oxygen vacancy near the a-HfO₂/a-SiO₂ interface (distance from interface 1 into the amorphous SiO₂: 0.8 Å) was studied in r²SCAN (remark: one site in one model; a metastable level in HSE06; a nearby site is lower; a lower state of another sort isn't counted; the same calculation in HSE06 missed its lab check), where its transition level above valence band of amorphous HfO2 (+2/+1) equals 1.62 eV.